According to r²SCAN, ZrPtIn (F4̄3m) has a shear modulus of 24 GPa and a Young's modulus of 69 GPa.
According to r2SCAN+rVV10, MgTi₂O₂(AsO₄)₂ (P2₁/c) has a formation energy of -2.4 eV per atom.
According to r2SCAN+U, Cs8Mo3O12(AsO4) (P1) has a volume of 23 Å³ per atom.
At the the study of a defect (r2SCAN, against HSE06's band edges, with one trapped carrier's self-interaction removed) level, phosphorus incorporated on the tellurium sublattice (PTe) in MgBeTe₂ (I4̄2d) shows a defect's formation energy in mid-gap, under the growth that favours it of 0.65 eV.
At the r²SCAN level, Ti₁₃Sn₈N₇ (R3m) (remark: the magnetic order is undecided) shows a largest atomic moment of 0.07 μB, a magnetisation of 0.00 T, a size of the spin polarisation at Fermi level of 0.00 % and a lead of parallel spins over the best other order of 0.0 meV per magnetic atom.
According to r²SCAN, the (10-12) surface of La3Th2Ge3 (P63/mcm) has a work function of 3.0 eV.
According to r²SCAN, a (112̄) slab of Sc₃Zr₄Ir₄Cu₃Sn₃Sb₄ (C2) (remark: may be polar) has a surface energy of 1.7 J/m².
According to rev-vdW-DF2, CaIrSn₂ (Immm) has a density of 8.21 g/cm³, an energy above competing phases of 70 meV/atom and a states at Fermi level of 0.56 per eV per atom.
According to r2SCAN+U+rVV10, a (001) slab of MoSiO₅ (P4/n) has an ionization potential of 7.6 eV.
In the lab, CoAl (cubic, Pm-3m) shows a density of 6.04 g/cm³ (theoretical density). At the r²SCAN level, CoAl (Imma) shows a density of 5.90 g/cm³, an energy above competing phases of 134 meV/atom, a cohesive energy of 4.56 eV/atom and a states at Fermi level of 0.28 per eV per atom.
According to r²SCAN, CoFe3N4 (P-43m) has a net magnetic moment of 0.1 μB per atom.
At the r2SCAN+rVV10 level, MgAl4As4Te (Cmc21) shows a shear modulus of 34 GPa and a Young's modulus of 87 GPa.
At the RPA, on RPBE's structures level, a (0001) slab of Co₃Pd (P6₃/mmc) shows an adsorption energy of H in the RPA of -0.40 eV.
At the r2SCAN+rVV10 level, Rb₉Sc₈O₁₆ (P6̄m2) shows a theoretical band gap of 0.0 eV.
At the r2SCAN+rVV10 level, Zn₂AsCl (Pbam) shows a formation energy of -0.6 eV per atom.
According to GGA-PBEsol, Cs₃VTe₄ (Pnma) has a bulk modulus of 12 GPa.
According to r²SCAN, Nb₉O (Im3̄m) has a net magnetic moment of 0.0 μB per atom.
According to r2SCAN+rVV10, KSrRh₃PtBi₄ (P1̄) has a formation energy of -0.4 eV per atom.
At the GGA-PBEsol level, a (101) slab of ZrWMo (Imma) shows a surface energy of 3.2 J/m².
According to r2SCAN+rVV10, Na₃Sr₄AgTe₄F₄ (P4̄2m) has a net magnetic moment of 0.0 μB per atom.
According to r²SCAN, SrRh₂Ge₂ (I4/mmm) has a bulk modulus of 90 GPa.
At the HSE level, Ag2SiAs2 (I-42d) shows a theoretical least direct gap of 0.49 eV and a theoretical band gap with spin-orbit coupling of 0.48 eV.
According to r2SCAN+rVV10, the (101) surface of NaAlTe2 (I-42d) (atoms: as cut, against: water) (remark: from the mean of two faces 2.0 eV apart) has a semilocal ionisation energy of 4.65 eV and a semilocal electron affinity of 1.82 eV.
According to r2SCAN+rVV10, Ag₂CdGeS₄ (I4̄) has a net magnetic moment of 0.0 μB per atom.
According to HSE06+D3, CsMg2BiTe (Pnma) has a theoretical band gap of 1.4 eV.
According to r²SCAN, AlVW₂O₁₀ (P4̄) has a bulk modulus of 39 GPa.
At the r²SCAN level, Bi₅Ru₂O₁₂ (C2/m) shows a shear modulus of 44 GPa and a Young's modulus of 118 GPa.
According to DFT-LDA, the (221) surface of pyrite-type NiAs2 (Pa-3) (no spin) has a surface energy of 1.3 J/m².
According to r²SCAN, Ce2AsO2 (Pnma) (remark: the magnetic order is undecided) has a net magnetic moment of 0.2 μB per atom.
At the r²SCAN level, YB3O6 (C2/c) shows a volume of 10 Å³ per atom.
According to r²SCAN, Fe₂CoNiSb₈ (P1̄) has a density of 8.10 g/cm³, an energy above competing phases of 68 meV/atom, a cohesive energy of 3.29 eV/atom and a states at Fermi level of 0.20 per eV per atom.
According to r²SCAN, the (10-10) surface of Y2Th3Sn3 (P63/mcm) (remark: on (10−10), C next to Y, H to Th and Y) has a barrier to splitting gaseous CH4 in r2SCAN of 0.77 eV, a barrier to splitting adsorbed CH4 in r2SCAN of 0.87 eV, a transition-state energy for splitting CH4 in r2SCAN of 0.77 eV and an energy of CH4's fragments side by side in r2SCAN of -0.16 eV.